compound	functional	remark	log10(k1/s⁻¹), forward step, T = 200 °C	log10(k1/s⁻¹), forward step, T = 300 °C	log10(k1/s⁻¹), forward step, T = 400 °C	log10 of the backward rate constant in site⁻¹ s⁻¹ at 300 °C and unit coverages
dissociation of H from adsorbed SiH2OC(CH3)(CHC(CH3)(O)), leaving SiHOC(CH3)(CHC(CH3)(O))* with H* also adsorbed, at Mo(321)	harmonic transition-state theory on rev-vdW-DF2	this method missed its lab check on barriers	12.3	12.5	12.6	8.0